DFT results

formula & symmetry & system & functional & remark & result \\
\hline
MoCl$_5$ on Si-terminated Mo$_3$Si(110) & - & - & detailed balance with unit sticking on optB88-vdW//rev-vdW-DF2 & the same calculation in rev-vdW-DF2 missed its lab check on binding energies & lg(k$_{des}$/s⁻¹) at T = 200 °C -19.4; lg(k$_{des}$/s⁻¹) at T = 300 °C -12.8; lg(k$_{des}$/s⁻¹) at T = 400 °C -8.3 \\
polar orthorhombic (Pca21) ZrO2 with N on 6.25% of the anion sites and compensating vacancies on 3.12% of the O sites & - & stress-free, Zr32O58N4 cell, single domain, axis 1 the long one and 3 along the polarization as counted from fluorite & HSE06 hybrid DFT & not checked against measurements; the polar phase is strongly distorted; a more distorted form of the stress-free polar phase is lower & piezoelectric constant e$_{33}$ -0.20 C m⁻²; piezoelectric constant e$_{31}$ -0.76 C m⁻²; piezoelectric constant e$_{32}$ -0.85 C m⁻²; piezoelectric constant e$_{15}$ 0.04 C m⁻²; piezoelectric constant e$_{24}$ 0.93 C m⁻² \\
surface step Si$_2$H$_6$* + Cl* ⟶ SiH$_3$SiH$_2$* + HCl* on CoSi$_2$(111) terminated by Si & - & - & optB88-vdW//rev-vdW-DF2 & the same calculation in rev-vdW-DF2 missed its lab check; an adsorbed state has a lower form, perhaps behind a barrier; a lower minimum lies just before the saddle; DFT didn't follow the whole path & activation barrier from reactants adsorbed at infinite separation 1.01 eV \\
the aqueous equilibrium [SnF3(OH)(H2O)2] + HF ⇌ [SnF4(H2O)2] + H2O & - & - & ωB97M-V/SMD//B3LYP-D4 with 12 explicit outer waters plus a DLPNO-CCSD(T) correction found without them & not checked against measurements, and ωB97M-V/SMD's mean absolute error on binding constants is 1.8 log units & decadic logarithm of K$_{eq}$ at 25 °C 2.5 \\
AlTi$_2$C & P6$_3$/mmc & Mo-on-Ti substitution & PBEsol on r2SCAN geometries & not checked against measurements & heat of solution of molybdenum (references: bulk Mo and bulk Ti) 0.56 eV \\
alpha-MoSi$_2$ & I4/mmm & Cu-on-Mo substitution & RPBE & not checked against measurements & defect relaxation volume 1.0 Å³; strain derivative of the formation energy under tensile biaxial strain in the (001) plane -57 meV/%; strain coefficient of the formation energy for uniaxial stress along [100], tension positive -22 meV/% \\
a-Al$_2$O$_3$ (7.2 OH/nm²) & - & reaction O-H* + Ru(cymene)(chd) → O-Ru(cymene)(chd·H)* (Ru(cymene)(chd) = (1,3-cyclohexadiene)(p-cymene)ruthenium), 1.11 nm² supercell & optB88-vdW//r2SCAN+rVV10 & r2SCAN+rVV10 missed its lab check on barriers; a lower path may exist; crowded by its periodic images; one patch of a glass that a learned potential made; the saddle may be that of another motion; the slab has a lower form & ΔE‡ relative to the separated reactants -0.57 eV \\
gas-phase dissociative electron attachment e⁻ + TeH(tBu) → TeH⁻ + tBu & - & - & CCSD(T)//ωB97X-D3(BJ) & not checked against measurements & minimum energy thermochemically required for the reaction at 0 K 0.03 eV \\
La/V co-substituted rutile TiO$_2$ (1 La and 1 V per 8 f.u., each replacing one Ti) & - & configuration: lowest energy found, geometry: stress-free, space group: P1, axes: ideal rutile with a ≤ b, single domain, 0 K, fixed strain & DFT (PBEsol) & the same calculation in r2SCAN+rVV10 missed its lab check; the rutile cell is partly reconstructed; the cell is polar, so this may be a frozen ferroelectric's response; undoped rutile TiO2 comes out much too soft & Tr(ε$_{static}$)/3 35.1; ε$_s$ along a 32.7; b-axis static dielectric constant 33.8; static k value in the c direction 38.7 \\
Ba-doped tetragonal (P42/nmc) HfO$_2$ with Ba on 3.12% of cation sites and compensating vacancies on 1.56% of O sites & - & +2% biaxial strain relative to the polar phase's (111) plane, lowest-energy orientation for this phase, one Hf$_{31}$BaO$_{63}$ SQS cell & r2SCAN+rVV10 & not checked against measurements; the tetragonal cell is distorted, and is tetragonal only on average & pseudocubic short-axis length 5.123 Å; intermediate-length cell edge in the pseudocubic setting 5.126 Å; maximum pseudocubic lattice parameter 5.159 Å \\
two-atom system of uncharged K and W in free space & - & zero of energy at infinitely separated atoms, lowest electronic state obtained & scalar-relativistic r2SCAN & not checked against measurements; lacks spin-orbit coupling, which matters here & interatomic potential at 2.8 Å -0.679 eV \\
aluminum interstitial in amorphous Si$_2$N$_2$O & - & charge state q = +1, lowest-energy site per supercell, averaged over supercells & r2SCAN meta-GGA & this method missed its lab check; a learned potential made the glass; the guest binds to a flaw of the glass in some cells & nearest-neighbor distance of Al 1.78 Å \\